Computed values

DFT-PBEsol gives a Ge3PdPt5(010) slab in Amm2 (11.6 Å film) a mean NN distance of 2.476 Å, a separation of the film's two opposite outermost atomic planes of 9.837 Å and a shortest interatomic distance d_min of 2.381 Å.

DFT-r2SCAN predicts that a GaO6Sr2Ta(100) slab in I4/m (8.3 Å film) has a mean NN distance of 2.020 Å, a separation of the film's two opposite outermost atomic planes of 7.670 Å and a shortest interatomic distance d_min of 1.810 Å.

PBE+D3(BJ) gives a sheet of BiSbSe2Te in C2/m (2 layers) a mean NN distance of 2.879 Å, a thickness between the outermost atoms of 16.91 Å and an avg. interlayer spacing of 9.648 Å.

rev-vdW-DF2 gives a sheet of Cl6FeTi in R3 (1 layer) a mean NN distance of 2.374 Å, a thickness between the outermost atoms of 2.760 Å and a lattice parameter a of 6.022 Å.

PBE+D3(BJ) predicts that a sheet of 3R-NbSe2 (3 layers) has a mean NN distance of 2.596 Å, a thickness between the outermost atoms of 15.86 Å and an avg. interlayer spacing of 6.240 Å.

DFT-PBE predicts that the (10-10) surface of KAlMo2O8 in P-3m1 (9.7 Å film) has a mean NN distance of 1.817 Å, a separation of the film's two opposite outermost atomic planes of 11.34 Å and a shortest interatomic distance d_min of 1.677 Å.

DFT-r2SCAN gives a β-Ge3N4(0001) slab in P6_3/m (4.6 Å film) a mean NN distance of 1.783 Å, a separation of the film's two opposite outermost atomic planes of 3.801 Å and a shortest interatomic distance d_min of 1.725 Å.

DFT (LDA) predicts that an ordered Sc0.5Al0.5N(11-20) slab in P-6m2 (3.5 Å film) has a mean NN distance of 1.921 Å, a separation of the film's two opposite outermost atomic planes of 1.974 Å and a shortest interatomic distance d_min of 1.843 Å.

DFT-PBEsol gives a HgN2Sn(11-20) slab in R3m (5.4 Å film) a mean NN distance of 2.027 Å, a separation of the film's two opposite outermost atomic planes of 3.988 Å and a shortest interatomic distance d_min of 1.972 Å.

DFT-PBEsol predicts that a Ni2Pd4Si3(010) slab in Amm2 (21.2 Å film) has a mean NN distance of 2.349 Å, a separation of the film's two opposite outermost atomic planes of 19.98 Å and a shortest interatomic distance d_min of 2.271 Å.

DFT-PBE gives a Ru(001) slab in Fm-3m (9.5 Å film) a mean NN distance of 2.635 Å, a separation of the film's two opposite outermost atomic planes of 7.450 Å and a shortest interatomic distance d_min of 2.620 Å.

DFT-PBE gives a hexagonal ILi(10-10) slab (7.9 Å film) a mean NN distance of 2.691 Å, a separation of the film's two opposite outermost atomic planes of 5.594 Å and a shortest interatomic distance d_min of 2.650 Å.